Computed values

With PBEsol, we obtain for Nb randomly substituted for Ru in Ru (#194) (12.0 for every 100 atomic sites of the perfect crystal) a smallest nearest-neighbour separation between niobium atoms of 2.72 angstrom, a minimum interatomic distance r_min for Nb-Ru pairs of 2.57 angstrom and a smallest nearest-neighbour separation between ruthenium atoms of 2.57 angstrom.